Formula  Space group  Case  Method  Displacement of surface bismuth atoms away from the middle of the slab [angstrom]
orthorhombic Ba2 Bi3 (011)  No. 71  terminated by Bi over Ba  r2SCAN+rVV10  0.06